First-principles data

O2 adsorbed on hydroxylated m-HfO2(-111), 2.3 terminal + 2.3 bridging OH nm⁻², adsorbed as the whole molecule, 0.76 per square nanometre by r2SCAN+rVV10 → shortest O_ads–Hf_surf bond distance 2.65 Å, largest change in O-O bond length on adsorption -0.001 Å